Simulation summary

crystal, symmetry, system, functional, remark, result
monoclinic Ag2AlTe3, "Cc, No. 9", evaluated at temperature T = 300 K, r2SCAN+rVV10, "metallic, and in good metals electrons carry most of the heat; the lattice part leaves out scattering by electrons, so may be too high", κ_L along a 1.4 W/m·K; κ_L along b 1.2 W/m·K; κ_L along c 1.4 W/m·K
cubic Sc3TlB, "Pm-3m, No. 221", -, PBEsol+SOC, -, λ 0.76; percentage of the electron-phonon coupling constant λ from the three lowest branches 16 %; superconducting transition temperature 6.4 K; anisotropic superconducting transition temperature 7.2 K; T_c^McMillan 7.2 K; Allen–Dynes T_c 7.5 K
orthorhombic Na2B2S5, "Pnma, No. 62", -, DFT-r2SCAN, -, mean force-constant self-term for Na 22 N/m; mean force-constant self-term for B 327 N/m; mean force-constant self-term for S 194 N/m
alpha-BaB2O4, -, n-type carriers, r2SCAN+SOC, -, thermopower at 900 K for a doping level of 1e+18 cm⁻³ -572 μV K⁻¹; thermopower at 900 K for a doping level of 1e+19 cm⁻³ -375 μV K⁻¹; thermopower at 900 K for a doping level of 1e+20 cm⁻³ -185 μV K⁻¹; thermopower at 900 K for a doping level of 1e+21 cm⁻³ -48 μV K⁻¹
rhombohedral GaTe, "R-3m, No. 166", n-type carriers, HSE06+SOC, -, largest ratio of power factor to scattering time at room temperature 7.1 ×10¹⁰ W/(m K² s); largest ratio of power factor to scattering time at 600 K 19 ×10¹⁰ W/(m K² s); largest ratio of power factor to scattering time at 900 K 35 ×10¹⁰ W/(m K² s)
tetragonal Li6Si2O7, "P-421m, No. 113", -, DFT-r2SCAN, -, wavenumber of the highest-lying longitudinal polar phonon 1073 cm-1
anti-NiAs-type RhB, -, holes in the valence band, HSE06+SOC, -, thermopower at 900 K for a doping level of 1e+18 cm⁻³ 0 μV K⁻¹; thermopower at 900 K for a doping level of 1e+19 cm⁻³ 0 μV K⁻¹; thermopower at 900 K for a doping level of 1e+20 cm⁻³ -1 μV K⁻¹; thermopower at 900 K for a doping level of 1e+21 cm⁻³ -1 μV K⁻¹
rhombohedral GaAlAsP, "R3m, No. 160", holes in the valence band, HSE06+SOC, -, maximum PF/τ at room temperature with a Seebeck coefficient of at least 100 μV/K in magnitude 9.2 ×10¹⁰ W/(m K² s); maximum PF/τ at 600 K with a Seebeck coefficient of at least 100 μV/K in magnitude 37 ×10¹⁰ W/(m K² s)